| crystal | symmetry | system | method | remark | average DOS within approximately ±0.4 eV of the Fermi level [states/eV per atom] |
|---|---|---|---|---|---|
| AuGeP₂ | I-42d | neutral vacancy on the phosphorus sublattice (VP), 32-atom cell | GGA-PBEsol | - | 0.423 |
| Zn₃MgCa₂ | R-3m | cadmium at the zinc position (CdZn), 1 in 12 | r²SCAN | - | 0.547 |
| GaInSb₂ | C222 | - | vdW-DF-cx | - | 0.396 |
| ZnAu₉Mg₂ | P4/mmm | neutral interstitial boron atom (Bᵢ), 24-atom cell | r²SCAN | - | 0.271 |
| CuMgO₂ | Cmme | - | HSE | doubtful: the cells may differ in a second way, such as a distortion that only some of them made, so their differences needn't come from the stated change | 0.170 |
| TaHfCa₂N₄ | P2/m | neutral nitrogen self-interstitial (Nᵢ), 32-atom cell | GGA-PBEsol | - | 0.197 |
| Al₆AgNiRu₂ | C2 | zinc at the aluminum position (ZnAl) (site 4 of 6), 1 in 18 | BEEF-vdW | - | 0.242 |
| LaAuAl | Imm2 | - | HISS | - | 0.435 |
| Ga₂In₂PSb₃ | R-3m | neutral vacancy on the indium sublattice (VIn), 32-atom cell | DFT-LDA | - | 0.521 |
| AlZr₃C₂ MAX phase | P6₃/mmc | oxygen at the carbon position (OC), 1 in 12 | SG4 | - | 0.313 |
| SnMo₂Se₆ | Cm | - | HSE | - | 0.182 |
| Pd₄La₃Ca₃ | C2 | lithium at the palladium position (LiPd) (site 1 of 3), 1 in 12 | r2SCAN+SOC | - | 0.761 |
| WSi₇C₈ | Pm | germanium at the carbon position (GeC) (site 2 of 8), 1 in 16 | GGA-PBEsol | - | 0.200 |
| TiZr₂Se₃Te₃ | P3m1 | - | rVV10 | doubtful | 0.352 |
| Ta₅TiC₃ | R3 | neutral vacancy on the tantalum sublattice (VTa) (site 2 of 3), 36-atom cell | r²SCAN | - | 0.473 |
| Ru₄Y₂BCP₂ | C2/m | - | HSE | - | 0.340 |